formula  symmetry  theory  calculated bandgap energy [eV]
orthorhombic Ca<sub>2</sub>Ni<sub>2</sub>Si  No. 71  hybrid DFT (HSE06)  0.00
tetragonal Rb<sub>4</sub>AgBr<sub>5</sub>  No. 79  hybrid DFT (HSE06)  4.21
orthorhombic C<sub>7</sub>NClF<sub>4</sub>  No. 29  hybrid DFT (HSE06)  4.47
monoclinic CaY<sub>2</sub>HfN<sub>4</sub>  No. 10  DFT (r2SCAN)  0.00